Simulation summary

## the reaction CH2CO* + O* → CHCO* + OH* on Ru(10-11)
optB88-vdW//rev-vdW-DF2 results
remark: not checked against measurements
reaction energy (each species adsorbed separately): 0.48 eV

## the reaction CH2C* → CH2* + C* on N/Ti-terminated TiN(100)
r2SCAN+rVV10//rev-vdW-DF2 results
remark: not checked against measurements
reaction energy (each species adsorbed separately): 1.82 eV

## reaction C2H6* → 2 CH3* on Ni-terminated δ-Ni2Si(100) (axes b < a < c)
optB88-vdW//rev-vdW-DF2 results
remark: not checked against measurements
reaction energy (each species adsorbed separately): 0.30 eV

## the reaction CH3N(C)CH3* → N(CH3)2* + C* on Al/Rh-terminated RhAl(110)
rev-vdW-DF2 results
remark: not checked against measurements
reaction energy (each species adsorbed separately): 1.42 eV

## dissociation of adsorbed Al(N(CH3)2)3Br into adsorbed Al(N(CH3)2)3 and Br on Al-terminated Al3Ti(110)
r2SCAN+rVV10//rev-vdW-DF2 results
remark: this method puts whole depositions too far uphill
reaction energy (each species adsorbed separately): -0.32 eV

## methylated amorphous SiO2 as a model for SiOCH, with 2.8 Si–CH3 nm⁻² and 1.4 OH nm⁻², reaction GeH4 → GeH3* + H* (with the H going to the surface's O, opening one of the surface's Si-O bonds), surface cell area 1.45 nm²
HSE06-D3(BJ)//r2SCAN+rVV10 results
remark: not checked against measurements; one patch of a glass that a learned potential made; the slab may have a lower form
reaction energy (from the separated reactants to the adsorbed products, with the surface annealed): 0.25 eV

## *Al(CH3)F2 → *Al(CH3)F + *F on the Al/Co-terminated CoAl(110) facet
r2SCAN+rVV10//rev-vdW-DF2 results
remark: this method puts whole depositions too far uphill; the slab's lower magnetic state isn't used
reaction energy (each species adsorbed separately): 0.48 eV

## bare Pt(111), reaction HfCp2Me2 → C12H15Hf* + H* (by C-H scission; HfCp2Me2 = bis(cyclopentadienyl)dimethylhafnium), 1.07 nm² cell
rev-vdW-DF2//r2SCAN+rVV10 results
remark: not checked against measurements; its electronic state is in doubt
reaction energy (from the separated reactants to the adsorbed products): -2.04 eV

## the reaction Mo((CH3)3CN)(N(CH3)2)* → Mo(N(CH3)2)* + (CH3)3CN* on Mo(321)
RPBE//rev-vdW-DF2 results
remark: this method puts whole depositions too far uphill; a ligand is bound by another atom than usual
reaction energy (each species adsorbed separately): -0.18 eV

## amorphous Si3N4 with 4.3 NH2 and 4.3 NH per nm², carrying the product of Mo(C6H6)2 → Mo(C6H6)* + C6H6, reaction Mo(C6H6)* + H2 → MoH(C6H6)* + H* (with that H on an atom that held the fragment, with further changes of bonds), 1.16 nm² cell
rev-vdW-DF2//r2SCAN+rVV10 results
remark: not checked against measurements; its edge-sharing tetrahedra may be unusually reactive; one patch of a glass that a learned potential made; other bonds change too; the precursor's own reaction is doubtful; the slab has a lower form
reaction energy (from the separated reactants to the adsorbed products): -0.08 eV

## elementary step C2H2_ad → 2 CH_ad on Ir(111) with a C precoverage of 3.9 × 10¹⁴ atoms/cm², supercell area of 1.03 nm²
rev-vdW-DF2 results
remark: not checked against measurements; the search may have missed a lower arrangement of the layer
reaction energy (each species adsorbed separately): -0.20 eV

## reaction Mo((CH3)3CN)2(N(CH3)2)2* → Mo(CH3C(CH2)(CH3)N)((CH3)3CN)(N(CH3)2)2* + H* on Si-terminated tetragonal MoSi2(112)
optB88-vdW//rev-vdW-DF2 results
remark: this method puts whole depositions too far uphill
reaction energy (each species adsorbed separately): -0.42 eV

## the reaction cyclo[CH2CH2CH2CHCH]* → cyclo[CH2CH2CHCHCH]* + H* on Ni/Si-terminated NiSi(111)
RPBE//rev-vdW-DF2 results
remark: not checked against measurements
reaction energy (each species adsorbed separately): -0.41 eV

## bare InP(110) surface, reaction Al (adatom) + In (top layer) → Al (top layer) + In (adatom) (an adatom's exchange into the top layer), 1.47 nm² supercell
RPBE//r2SCAN+rVV10 results
remark: not checked against measurements
reaction energy: -0.98 eV
reaction energy (to the product, at the best site found): -1.06 eV

## ligand-dissociation step Ni(cyclo[CCHCHCHCH])(NO)* ⟶ Ni(NO)* + cyclo[CCHCHCHCH]* at the Ni(111) surface
r2SCAN+rVV10//rev-vdW-DF2 results
remark: this method puts whole depositions too far uphill; a ligand is bound by another atom than usual
reaction energy (each species adsorbed separately): 1.11 eV

## carbon-depositing step CH2C* → CH2* + C* on mixed aluminum/iridium-terminated IrAl(110)
r2SCAN+rVV10//rev-vdW-DF2 results
remark: not checked against measurements
reaction energy (each species adsorbed separately): 1.03 eV

## surface reaction Al(CH3)2(ads) + ScCl3(ads) → Al(CH3)2Cl(ads) + ScCl2(ads) on Al/Sc-terminated Al3Sc(111)
rev-vdW-DF2 results
remark: this method puts whole depositions too far uphill
reaction energy (each species adsorbed separately): 0.81 eV

## the reaction BO* → B* + O* on Al-terminated Al3Ta(110)
r2SCAN+rVV10//rev-vdW-DF2 results
remark: not checked against measurements
reaction energy (each species adsorbed separately): 0.79 eV

## SiBCN glass (H atomic fraction 8%, model stoichiometry Si28B24N54C8H10), reaction Si-N + HF → Si-F + H-N of one molecule with one Si-N bond, for a single 1.86 Å bond selected for its low transition-state energy, attacked Si coordinated by 3 N and 1 C, leaving N by 3 Si at 107° and 119° to that bond
r2SCAN+rVV10 results
remark: this method missed its lab check on reaction energies; the glass is a bond-switching model; this glass's gap and easiest reactions may be those of defects; the attacked bond doesn't fully break
reaction energy (from the free gas and the empty glass, negative if favourable): -2.22 eV

## the reaction SiF3* → SiF2* + F* on Si-terminated MnP-type RhSi(011) (axes b < a < c)
rev-vdW-DF2 results
remark: not checked against measurements
reaction energy (each species adsorbed separately): -0.37 eV

## hydroxyl-covered (-111) face of monoclinic-phase HfO2 with 2.3 singly coordinated and 2.3 bridging OH species per nm², reaction O-H* + Hf(NMe2)4 → O-Hf(NMe2)3* + HNMe2 (Hf(NMe2)4 = tetrakis(dimethylamido)hafnium), surface cell area 1.31 nm²
HSE06-D3(BJ)//r2SCAN+rVV10 results
remark: not checked against measurements
reaction energy (from the separated reactants to the adsorbed products): -3.21 eV
reaction energy (from the separated reactants to the separated products): -2.83 eV
desorption energy of the gaseous product: 0.38 eV

## bare W(110), reaction Hf(NMe2)4 → C8H23HfN4* + H* (by C-H scission; Hf(NMe2)4 = tetrakis(dimethylamido)hafnium) at a full inhibitor layer of isopropanol (bound by iPrOH → C3H7O* + ½ H2; 4.0 per nm²), less one molecule per cell,, 1.48 nm² cell
rev-vdW-DF2//r2SCAN+rVV10 results
remark: not checked against measurements
reaction energy (from the separated reactants to the adsorbed products): -0.48 eV

## a-SiC:H with 42 at.% H (modeled as Si40C44H60), reaction Si-C + H2O → Si-OH + H-C of one molecule with one Si-C bond, single 1.9 Å bond chosen for low ETS, 4 C around the attacked Si and 4 Si around the leaving C, whose other bonds make 86°, 121° and 122° with this one
rev-vdW-DF2 on r2SCAN+rVV10 geometries results
remark: the same calculation in r2SCAN+rVV10 missed its lab check on reaction energies; the glass is a bond-switching model
reaction energy (from the free gas and the empty glass, negative if favourable): 0.86 eV

## RuH2(PF3)3* ⟶ RuH(PF3)3* + H* dissociation on the mixed Ru/Si-terminated (110) facet of RuSi (CsCl type)
optB88-vdW//rev-vdW-DF2 results
remark: this method puts whole depositions too far uphill
reaction energy (each species adsorbed separately): -0.23 eV

## SiH3CH3(ads) → SiH2CH3(ads) + H(ads) on Si-terminated C54-phase TiSi2(111)
optB88-vdW//rev-vdW-DF2 results
remark: not checked against measurements
reaction energy (each species adsorbed separately): -0.31 eV

## bare GaN(0001)-2×2 surface with Ga adatoms, reaction SiH4(g) → SiH3* + H* (dissociative adsorption; SiH3 goes to the Ga adatom and H to the Ga rest atom) at an adatom and the nearest rest atom (bare Ga and bare Ga), 1.05 nm² supercell
HSE06-D3(BJ)//r2SCAN+rVV10 results
remark: not checked against measurements; other bonds change too; the product isn't quite the equation's
reaction energy (from the separated reactants to the product): -1.55 eV

## H-terminated Si(001)-(2×1), reaction Ge (second layer) + Si (top layer) → Ge (top layer) + Si (second layer) (direct exchange between the top two layers; the two bonded atoms swap places directly, with no adatom or vacancy to help), 2.36 nm² supercell
rev-vdW-DF2//r2SCAN+rVV10 results
remark: not checked against measurements; a bare dimer is flat rather than buckled in some state
reaction energy: 0.10 eV

## SiF* → F* + Si* step on silicon-terminated NbSi2(10-12)
r2SCAN+rVV10//rev-vdW-DF2 results
remark: not checked against measurements
reaction energy (each species adsorbed separately): 0.28 eV

## elementary step cyclo[CCHCHCHCH]_ads → cyclo[CCCHCHCH]_ads + H_ads at the Si-terminated TaSi2(10-12) surface
r2SCAN+rVV10//rev-vdW-DF2 results
remark: not checked against measurements; the surface itself rearranges
reaction energy (each species adsorbed separately): -0.44 eV

## dissociation of adsorbed Al(CH3)3Cl into adsorbed Al(CH3)3 and Cl on Rh(211)
r2SCAN+rVV10//rev-vdW-DF2 results
remark: this method puts whole depositions too far uphill; a pose with a barely broken bond is lower; the slab's lower magnetic state isn't used
reaction energy (each species adsorbed separately): -1.46 eV

## fragmentation of the cyclic adsorbate C(CH3)(SiH)CHCHCHCH into methyl-Cp and SiH adspecies on the silicon-terminated (011) facet of PtSi in the b < a < c setting
r2SCAN+rVV10//rev-vdW-DF2 results
remark: not checked against measurements
reaction energy (each species adsorbed separately): 0.11 eV

## the reaction SiClOC(CH3)(CHC(CH3)(O))* → acac* + SiCl* on Co/Si-terminated CoSi(100), acac: acetylacetonate
rev-vdW-DF2 results
remark: not checked against measurements
reaction energy (each species adsorbed separately): 0.35 eV